Simulation summary

## tetragonal CsRbCd2Bi2 (P4mm, no. 99)
vdW-DF3-opt1 results
density of electronic states g(E) within roughly 0.2 eV on either side of the Fermi level: 0.135 states/eV per atom